Formula; Symmetry; Method; Result; observed
Ba2CsBr5; I4/mcm, #140; a fit to the RPA's screening (on r2SCAN's bands); screening wave vector 1.21 Å⁻¹; -
Bi2S3 (bismuth sulfide); Pnma, #62; HSE06; computed electronic band gap 1.62 eV; band gap 1.3 eV (orthorhombic)
PdNiRb2F6; Fm-3m, #225; r2SCAN+U; ρ 5.10 g cm⁻³; -
PSI3; P21/m, #11; optB86b-vdW; cell volume per atom 39.2 Å3/atom; -